| formula | space group | method | Curie point from a fit to magnetic orderings [K] |
|---|---|---|---|
| lanthanum nickel iron oxide (La$_2$NiFeO$_6$) | No. 14 | r²SCAN+U fit to orders, Monte Carlo | 349 |